DFT results

1. non-crystalline In–Ga–Zn oxide with [In]:[Ga]:[Zn] = 10:1:1, In atom (neighbours O at 2.08, 2.10, 2.19, 2.19 and 2.20 Å; nearest metal Ga at 3.08 Å; 1.92 Å from the defect) at an O vacancy (charge +2; the missing O was bonded to 3 In; nearest metals In at 1.9 Å, In at 2.2 Å, In at 2.6 Å, In at 3.5 Å and In at 3.7 Å): HSE06 on r2SCAN geometries (remark: such values missed their lab check, which had only other elements; a learned potential made the glass; the structure isn't a minimum in HSE06; includes a lasting rearrangement of the glass) C_Q(¹¹⁵In) -306 MHz, η (EFG) 0.60